Simulation summary

PBEsol on r²SCAN+rVV10 geometries run on free-standing (-101) slab of monoclinic (P21/c) ZrO2 with 8 cation layers, 3 NH3 adsorbed on each surface per 35 Å² cell (remark: not checked against measurements) finished: E_surf (mean of both faces, relative to the crystal and free NH3 at 0 K) = 0.2 J/m2, relative energy ΔE taking the bulk m-phase (P21/c) and isolated NH3 at 0 K as zero = 59.9 meV per cation, mean NH3 uptake energy per molecule, relative to the adsorbate-free film (negative if downhill) = -0.828 eV
LDA + Landauer transport run on hcp Ru(0001) / 14.3 O atoms per nm² / CsCl-type RuAl(110) junction, ordered bottom → top, 15:8 lateral supercell, strained ≤2%, close-packed directions in parallel (remark: the same calculation in r2SCAN missed its lab check on sharp joins of pure metals; an idealized interface; may not be converged; its magnetic state is unsure; a lower structure may exist) finished: ASR (area-specific resistance) = 2.24 fΩ m², mean electron reflection probability for incidence from the lower Ru = 79.3 %, mean interface reflection probability for electrons from the upper RuAl = 74.7 %, Landauer G/A = 0.3437 ×10¹⁵ S/m²
DFT-r2SCAN run on amorphous In-Zn mixed oxide with a molar In-to-Zn ratio of 1:2, O atom (bonded to 2 In and 2 Zn; 3.57 Å from the defect) at an O vacancy (charge 0; the missing O was bonded to 2 In and 2 Zn; nearest metals In at 1.5 Å, Zn at 1.9 Å, In at 2.6 Å, Zn at 3.0 Å and Zn at 3.0 Å) (remark: such values missed their lab check; a learned potential made the glass) finished: ¹⁷O NMR quadrupolar coupling parameter C_Q = -2.60 MHz, EFG asymmetry parameter η = 0.58
ωB97X-D3(BJ) run on gaseous SiCl2(C2H4)⁺, doublet, cation of: dichloro(ethylene)silicon finished: Hirshfeld atomic charge of Si = 0.52 e, Hirshfeld net atomic charge on each chlorine = 0.07 e, Hirshfeld fragment charge q(C2H4) = 0.34 e, Hirshfeld ρs(Si) = 0.28, Hirshfeld spin population on each Cl atom = 0.05, Hirshfeld spin population on the ethylene ligand = 0.61
TASK on r²SCAN geometries run on cubic AlAs (aluminum arsenide) (space group F-43m), coherent twin boundary with (111) as the twin plane, rotation-type twin, boundary-to-boundary separation 36 Å (remark: not checked against measurements; a shift away from the gap comes only from the repetition) finished: calculated band gap reduction = -0.042 eV, ΔEv relative to the perfect crystal = 0.010 eV, ΔEc relative to the perfect crystal (positive = higher in energy) = 0.053 eV
optB88-vdW//rev-vdW-DF2 run on CC(O)CHC(C)O* → CC(O)CHCO* + C* on Mo(111) (remark: not checked against measurements) finished: ΔrE for separately adsorbed species = -0.19 eV
DFT-HSE06 run on F_O in free-standing monolayer SnO (remark: such sites, shapes and spins missed their lab check) finished: total spin magnetization for charge state +1 = 0.0 μ_B, nearest-neighbor F–Sn distance in charge state +1 = 2.21 Å, Bader charge of the F atom in charge state +1 = -0.83 e, total spin magnetization for charge state 0 = 1 μ_B, nearest-neighbor F–Sn distance in charge state 0 = 2.21 Å, Bader charge of the F atom in charge state 0 = -0.85 e
r²SCAN+rVV10//rev-vdW-DF2 run on decomposition SiFN(CH3)2* → SiN(CH3)2* + F* over Si-terminated IrSi(011), indexed with b < a < c (remark: not checked against measurements) finished: ΔrE for separately adsorbed species = 0.54 eV
r²SCAN on HSE06 geometries run on wurtzite gallium nitride, point defect Va_Ga, charge -1, spin 1, about Cs symmetry, nucleus: N with 3 Ga at 1.92 to 1.93 Å, with the most spin, mean of 2 alike finished: ¹⁴N quadrupole coupling constant e²qQ/h = 3.55 MHz, ∫(ρ↑ − ρ↓) dV over the atom's Voronoi cell = 0.777 electrons
rev-vdW-DF2 run on graphene with an adsorbed Pt_3 cluster, before reaction with the surface (remark: the same calculation in r2SCAN+rVV10 missed its lab check) finished: energy of the heaped or upright form less the flat-lying form = -1.09 eV
DFT-HSE06 run on β-silicon nitride, H_i-C_Si associate, N↑ − N↓ equivalent to 0 μB at q = +1 and 1 μB at q = 0 (remark: one charge is never the lowest (negative U); such energies were too low in their lab check) finished: vertical emission energy for radiative capture of an electron by the defect in charge state +1 = 1.81 eV, vertical defect-to-conduction-band transition energy, initial charge 0 = 4.01 eV, vertical emission energy for recombination of a valence band hole with the defect in charge state 0 = 1.76 eV, E_opt (vertical), hole photoionization to the valence band from charge +1 = 3.96 eV
DFT-HSE06 run on polar orthorhombic (Pca21) HfO2 with Ce on 18.8% of the cation sites, stress-free, one quasi-random Hf26Ce6O64 cell (remark: not checked against measurements) finished: a-axis length = 5.301 Å, cell parameter b = 5.116 Å, c = 5.141 Å
rev-vdW-DF2 run on reaction Ir(CO)* → Ir* + CO* on Ir(111) precovered with 5.8 CO per nm², simulation cell of 1.03 nm² in the surface plane (remark: this method missed its lab check on clean surfaces' barriers) finished: activation energy from the adsorbed reactant = 0.83 eV, change in transition-state energy from the clean surface, with both energies relative to the gas = 0.59 eV
B3LYP-D4/C-PCM with no outer waters run on [MoO2(C4H4O6)(OH)(H2O)]⁻(aq), distorted octahedral, singlet, ligand bound by 1 alcohol O and 1 carboxyl O, protonated at alcohol O and carboxyl O; ligand, in any protonation state: L-tartrate finished: r(O–H) for the most positive H = 0.983 Å, zero-point energy = 360.4 kJ mol⁻¹, ligancy of Mo = 6
optB88-vdW//rev-vdW-DF2 run on the reaction HCN* → CN* + H* on Si-terminated C49-TiSi2(021) (axes a < c < b) (remark: the same calculation in rev-vdW-DF2 missed its lab check) finished: activation energy from the adsorbed reactant = 1.09 eV, ETS relative to the gas-phase reactant = -0.82 eV
DFT-HSE06 run on O vacancy filled by one H in amorphous InGaZnO4, 3 sites averaged, local shell Ga1Zn2 (remark: a learned potential made the glass; not checked against measurements; leaves out levels buried in the valence band; some of its traps are shallow in r2SCAN, and may ionise in a larger cell) finished: filled Kohn-Sham defect level relative to the conduction band minimum, charge -1 = -0.91 eV